DFT results

When NaFeAs (space group P4/nmm) (-3% biaxial strain in the (001) plane) is calculated with DFT (PBE), the magnetic moment is 0.00 Bohr magnetons per atom.

When NiVN2Br2 (space group P-6m2) (keeping the FeVN2Br2 lattice) is calculated with rev-vdW-DF2, the magnetic moment is 0.39 Bohr magnetons per atom.

We ran DFT (PBEsol) on CrTi3ZrN5 (space group I4mm) (-2.4% biaxial strain parallel to (001), zero out-of-plane strain) and found that its magnetic moment is 0.22 Bohr magnetons per atom.

When FeNi2Ge (space group P4/mmm) (+2% biaxial strain parallel to (001), zero out-of-plane strain) is calculated with DFT (PBEsol) (remark: not the ground state), the magnetic moment is 0.61 Bohr magnetons per atom.